N dangling bond (backed by three Ga) near the interface of SiO2 on the polar faces of GaN, 1.0 Å into the GaN from interface 2, the N face, (000-1), of GaN against SiO2, total charge 0, reaction: N• + H2 → N-H + H
functional: r2SCAN+rVV10 + transition-state theory with a kT/h prefactor
remark: one path at one site in one model; the reactants have a lower arrangement; not checked against measurements
log₁₀ of the forward reaction rate (s⁻¹) including zero-point energy at 125 °C: 9.4
log₁₀ of the forward reaction rate (s⁻¹) including zero-point energy at 400 °C: 11.1

Si(111) with a full monolayer of H, one bound to each top Si atom, F atom (in CHF2; bonded to C; one of 2 alike) of reacted CF2 (turned into CHF2 (with H from the slab, on Si)), adsorbed at a surface density of 0.87 × 10¹⁴ per cm²
functional: HSE06 ΔSCF on r2SCAN+rVV10 geometries
remark: other products may be lower
F 1s XPS binding energy referred to the vacuum level of the surface before adsorption and calibrated to a single measured peak: 691.21 eV

second transition state in the aqueous cleavage of the Ge-O bond of Ge(OH)3-OH by HF2⁻, 3 further explicit waters, etchant at 1 mol/L, associative path; at this point: 2 H transfers
functional: B3LYP-D4/C-PCM
r(Ge–O_leaving): 1.893 Å
imaginary frequency magnitude: 679 1/cm

clean (110) surface of molybdenum, reaction C4H4N* + H2 → pyrrole + H* at a full inhibitor layer of pyrrole (bound by pyrrole → C4H4N* + ½ H2; 4.6 per nm²), 1.54 nm² slab cell, gas phase at 10 Pa
functional: transition-state theory on r2SCAN+rVV10
remark: this method missed its lab check on layers' densities and losses; a higher saddle may lie on the way; the loss may only thin the layer
base-10 logarithm of the per-site net rate in s⁻¹ at 150 °C, assuming no competing reactions: -4.5
base-10 logarithm of the per-site net rate in s⁻¹ at 250 °C, assuming no competing reactions: -2.8
base-10 logarithm of the per-site net rate in s⁻¹ at 350 °C, assuming no competing reactions: -1.9
base-10 logarithm of the per-site net rate in s⁻¹ at 450 °C, assuming no competing reactions: -1.2

silylated SiO2 (α-cristobalite, (101) face) with 2.4 –OSi(CH₃)₃ and 2.4 residual OH per nm², Cl atom (bonded to Al) of intact adsorbed AlMe2Cl, adsorbed at a surface density of 0.61 × 10¹⁴ per cm²
functional: PBEsol ΔSCF on r2SCAN+rVV10 geometries
remark: its lab check passed, but had no case like this; one of several forms of this termination
Cl 2p3/2 XPS binding energy referred to the vacuum level of the surface before adsorption and calibrated to a single measured peak: 203.23 eV

diamond-cubic germanium, Ga diffusing interstitially, path: the lowest for long-range travel, charge +1
functional: r²SCAN
barrier height for migration: 1.12 eV

H2O adsorbed on the clean m-HfO2(-111) surface, coverage 0.76 × 10¹⁴ cm⁻², molecular state
functional: ωB97M-V//r2SCAN+rVV10
remark: at best metastable, as a reacted form is lower in r2SCAN+rVV10
binding energy to the surface (negative if bound): -1.40 eV

gas-phase dissociative electron attachment e⁻ + triaz → CH3CHNNNCH(CH3)2 + CH3⁻, parent molecule: the neutral radical of the 1,3-diisopropyltriazenido ligand
functional: ωB97M-V//ωB97X-D3(BJ)
remark: not checked against measurements
thermochemical threshold at 0 K: 1.09 eV